First-principles data

compound, space group, method, formation energy from the elements [eV per atom]
Ba3Bi4O9, R32, DFT-PBEsol, -1.86
Pd4Ni4PtFeMn2, "P1, #1", PET-OMat-S (machine-learned potential), -0.14
Cu5ScSb, "P4/mmm, #123", hybrid DFT (HSE06), 0.06
Ru5MoSi4, "P4/mmm, #123", DFT-PBEsol, -0.60